First-principles data

r²SCAN gives Be2AcSmO5 (C2) a mass density of 7.70 g cm⁻³ and an energy relative to the most stable decomposition products of 44 meV atom⁻¹.
r²SCANh gives ZnGa2SiAs4 (I-42m) a calculated band gap of 1.76 eV.
r²SCAN+rVV10 gives Hf2O2F6 (Cmmm) a magnetic moment of 0.00 μB/atom.
r²SCAN predicts that Zn3Ag(0 0 1) (Pmmn) has a work function φ of 4.22 eV.